Computed values

Mn2CrWO6 in P1, No. 1 | r2SCAN+U | density 6.75 g/cm³ | energy above competing phases 84 meV/atom
Li2P2S6 in C2/m | DFT (r2SCAN) | density 2.10 g/cm³ | energy above competing phases 16 meV/atom | cohesive energy 3.44 eV/atom
BaCdTe2 in I4/mcm, No. 140 | r2SCAN+rVV10 | density 6.33 g/cm³ | energy above competing phases 26 meV/atom | cohesive energy 3.44 eV/atom
As2TeS2 in Cm | r2SCAN+rVV10 | density 4.00 g/cm³ | energy above competing phases 79 meV/atom | cohesive energy 3.01 eV/atom
CsWCl4 in Cmcm, No. 63 | r2SCAN+U+rVV10 | density 3.95 g/cm³
Tl3BSe3 in P21/m | DFT (r2SCAN) | density 7.13 g/cm³ | energy above competing phases -9 meV/atom | cohesive energy 3.26 eV/atom
LiTiOF3 in Cc | DFT (r2SCAN) | density 3.11 g/cm³ | energy above competing phases 32 meV/atom | cohesive energy 5.39 eV/atom
V2B2As in P63/mmc, No. 194 | DFT (PBE) | density 6.26 g/cm³ | energy above competing phases 34 meV/atom | cohesive energy 5.91 eV/atom | states at Fermi level 0.51 per eV per atom
Bi2FeAlO6 in C2/m, No. 12 | r2SCAN+U | density 7.43 g/cm³
Ca2TiTaO6 in P21/m, No. 11 | r2SCAN+U | density 5.64 g/cm³ | energy above competing phases -17 meV/atom
Ba6Cr5SiO16 in R3, No. 146 | DFT (r2SCAN) | density 5.62 g/cm³ | energy above competing phases 25 meV/atom | cohesive energy 5.65 eV/atom
RuPS in P21/c, No. 14 | DFT (PBE) | density 5.91 g/cm³ | energy above competing phases -67 meV/atom | cohesive energy 5.10 eV/atom [experimental value: density 6.04 g/cm³ (arsenopyrite type, 298 K, X-ray density)]
Ni4CoO5 in I4/m | r2SCAN+U | density 6.71 g/cm³ | energy above competing phases 3 meV/atom
LaAcMo2N6 in Pc, No. 7 | r2SCAN+D4 | density 8.01 g/cm³
Li2Cu5S5 in P3m1, no spin | DFT (r2SCAN) | density 4.34 g/cm³ | cohesive energy 3.67 eV/atom | states at Fermi level 0.64 per eV per atom
AlF3 in Fd-3m, No. 227 | DFT (PBE) | density 2.40 g/cm³ | energy above competing phases -3518 meV/atom | cohesive energy 5.25 eV/atom [experimental value: AlF3 (R-3c): density 3.197 g/cm³ (293 K), cohesive energy 2067.5 kJ/mol (298 K, enthalpy of atomisation at 298.15 K)]
LiCrF4 in P21/c, No. 14 | DFT (PBE) | density 3.36 g/cm³ | energy above competing phases 7 meV/atom | cohesive energy 4.49 eV/atom
MnSnN2 in Pna21, No. 33 | r2SCAN+rVV10 | density 6.02 g/cm³ | energy above competing phases 114 meV/atom | cohesive energy 4.36 eV/atom
La2Au7Sb3 in R32, No. 155 | DFT (PBE) | density 11.86 g/cm³ | energy above competing phases 35 meV/atom | cohesive energy 3.67 eV/atom | states at Fermi level 0.30 per eV per atom
Ba3In2Sn2 in P42/mnm | DFT (r2SCAN) | density 5.28 g/cm³ | cohesive energy 3.19 eV/atom | states at Fermi level 0.49 per eV per atom
Ce6CoSi3 in Immm, No. 71 | DFT (r2SCAN) | density 6.68 g/cm³ | cohesive energy 4.71 eV/atom | states at Fermi level 1.46 per eV per atom
NH4SnI5 in R3m, No. 160, nonmagnetic calculation | DFT (r2SCAN) | density 3.30 g/cm³ | cohesive energy 2.55 eV/atom
NaBa2IO6 in Fm-3m, No. 225 | r2SCAN+rVV10 | density 6.04 g/cm³ | energy above competing phases -87 meV/atom | cohesive energy 4.50 eV/atom
Ta5Ni2OsSe2 in P4mm, No. 99 | r2SCAN+rVV10 | density 13.56 g/cm³ | energy above competing phases 171 meV/atom | cohesive energy 6.91 eV/atom | states at Fermi level 0.83 per eV per atom
YOBr in Pmmn, No. 59 | rev-vdW-DF2 | density 4.30 g/cm³ | energy above competing phases 71 meV/atom
PtAl2I8 in C2/m, No. 12 | r2SCAN+rVV10 | density 4.82 g/cm³ | energy above competing phases 17 meV/atom | cohesive energy 2.86 eV/atom
Ta2ReB2 in P4/mbm | DFT (r2SCAN) | density 15.89 g/cm³ | energy above competing phases -55 meV/atom | cohesive energy 7.94 eV/atom | states at Fermi level 0.29 per eV per atom
CrWO4 in C2/m, No. 12 | DFT (r2SCAN) | density 7.95 g/cm³ | energy above competing phases -23 meV/atom | cohesive energy 6.15 eV/atom
Ba2MgB6O12 in R-3, No. 148 | DFT (r2SCAN) | density 3.84 g/cm³ | energy above competing phases -4 meV/atom | cohesive energy 6.53 eV/atom
Mg2Zr7Pt in P4/mmm, No. 123 | DFT (r2SCAN) | density 6.55 g/cm³ | energy above competing phases 56 meV/atom | cohesive energy 5.10 eV/atom | states at Fermi level 0.69 per eV per atom
CuRhF6 in P312, No. 149 | DFT (r2SCAN) | density 5.31 g/cm³ | energy above competing phases 21 meV/atom | cohesive energy 3.59 eV/atom
quadruple perovskite CaCu3Mn4O12 in Im-3 | DFT (r2SCAN) | density 5.76 g/cm³ | energy above competing phases -10 meV/atom | cohesive energy 4.85 eV/atom